intermediate in the aqueous cleavage of the Ge-Ge bond of Ge(OGeH3)(GeH3)2-GeH3 (a cluster model of germanium under its native oxide) by F⁻, 3 further explicit waters, etchant at 1 mol/L, direct path with no adduct; at this point: with the bond broken and a new group on the center / B3LYP-D4/C-PCM / Ge-Ge distance (bond to the leaving group) 4.065 Å / Ge-F distance (new bond) 1.828 Å / angle between the new bond and the bond to the leaving group 161 degrees
relaxed Si0.25Ge0.75(001) capped with SiO2, Ge dangling bond (backed by two Ge and one Si) with added F (charge 0; 0.2 Å into the amorphous SiO2 from the interface; nearest its centre are F at 0.9 Å, Ge at 0.9 Å and Si at 2.8 Å) in a stack / PBEsol on HSE06 geometries (remark: atoms' shifts narrowly missed their lab check; one small model of the interface; the alloy is an ordered stand-in) / initial-state Si 2p binding-energy shift caused by the defect (one atom 4.3 Å from the defect's centre) -0.07 eV / initial-state Ge 2p binding-energy shift caused by the defect (mean over 2 atoms 4.5 Å from the defect's centre) 0.04 eV / initial-state O 1s binding-energy shift caused by the defect (one atom 4.7 Å from the defect's centre) -0.06 eV / initial-state O 1s binding-energy shift caused by the defect (one atom 4.8 Å from the defect's centre) -0.07 eV
borosilicate glass (4 B : 15 Si) with a single Ni interstitial, charge state +1, E_F at midgap, averaged over the lowest-energy site of each cell / HSE06 on r2SCAN geometries (remark: not checked against measurements; the glass is a bond-switching model) / solution energy (against a free Ni atom) -1.97 eV
bare θ-TaN(0001), ending in Ta, surface Ta atom (bonded to 3 N, and to Cl and Hf of the adsorbate; 0.1 Å above the adsorbate-free surface's top heavy atom) beside reacted HfCl4 (split into Cl2Hf (on Ta) and 2 × Cl (on Ta)), coverage 1.12 × 10¹⁴ cm⁻² / r2SCAN ΔSCF on r2SCAN+rVV10 geometries (remark: its lab check passed, but had no case like this; the surface is metastable, as it has a lower form; other products may be lower) / core-level Ta 4f7/2 binding-energy shift (relative to the substrate's own line) -0.62 eV / initial-state part of the Ta 4f7/2 shift (relative to the substrate's own line) -0.19 eV / final-state (screening) part of the Ta 4f7/2 shift (relative to the substrate's own line) -0.43 eV